Simulation summary

Within r²SCAN, a Zn atom (bonded to 5 O; 3.46 Å from the defect) at an O vacancy (charge 0; the missing O was bonded to 2 Ga and 1 Zn; nearest metals Zn at 1.6 Å, Ga at 1.8 Å, Ga at 1.8 Å, Zn at 3.2 Å and In at 3.4 Å) in amorphous InGaZnO4 (cooled at 270 K/ps) (remark: such values missed their lab check; a learned potential made the glass) is found to have a C_Q (e²qQ/h) of ⁶⁷Zn of -22.4 MHz and an electric field gradient asymmetry parameter of 0.54.